{"formula": "Cs2PdMgBr6", "sg": "I4/mmm, tetragonal", "xc": "DD-r2SCANH", "E_onset (α = 10 μm⁻¹) [eV]": 2.788, "R(589 nm) [%]": 12.03, "index of refraction n for 589 nm light": 2.062, "imaginary refractive index (589 nm)": 0.000, "index of refraction n for 193 nm light": 1.764, "imaginary refractive index (193 nm)": 0.273}